BiSb3Te6 in C2/m
functional: PET-OMat-S+D3(BJ) (machine-learned potential)
ΔH_f: -0.2 eV atom⁻¹

rhombohedral MoZrN2 in R-3m, No. 166
functional: r2SCAN
remark: doubtful: it includes the strain energy of another functional's geometry
ΔH_f: -1.1 eV atom⁻¹

cubic SnCsBr3 in Pm-3m, No. 221
functional: PBE
remark: without LO-TO splitting
maximum zone-center phonon frequency (no LO-TO splitting): 38 cm-1

BN in Fmm2
functional: r2SCAN
remark: doubtful: it includes the strain energy of another functional's geometry
ΔH_f: -1.4 eV atom⁻¹
measured: BN (phase not stated): formation enthalpy = -251 kJ/mol (298 K, fluorine bomb calorimetry)

VPtSSe3 in P3m1
functional: PBEsol+D3(BJ)-ATM
cell volume per atom: 18 Å³ per atom

tetragonal TaInLaKO6 in P4mm, No. 99
functional: PBE
cell volume per atom: 14 Å³ per atom

rhombohedral AlGa2InO6 in R3, No. 146, under uniaxial strain of -3% in the [11-20] direction
functional: PBEsol
CBM effective mass: 0.26 mₑ

carobbiite (KF), under uniaxial strain of +0.5% in the [111] direction
functional: PBEsol
lattice parameter along the a axis: 5.313 angstrom
crystallographic density D_x: 2.574 g/cm³
average nearest-neighbor distance: 2.656 angstrom
distance from fluorine to the closest atom in its first coordination shell: 2.656 angstrom
maximum distance from F to its first-shell neighbors: 2.656 angstrom
average strain perpendicular to the loading direction: -0.164 %
measured: unstrained KF (B1, Fm-3m): density = 2.49 g/cm³; unstrained KF (rock-salt, Fm-3m): a = 5.34 Å (powder X-ray diffraction)